First-principles data

| formula | symmetry | system | functional | remark | E_f [eV] |
|---|---|---|---|---|---|
| Al3 Au2 In1 | #115 | neutral Au_In defect, 24-atom cell, from the pure elements | r2SCAN+D3(BJ) | doubtful: it includes the strain energy of another functional's geometry | 0.49 |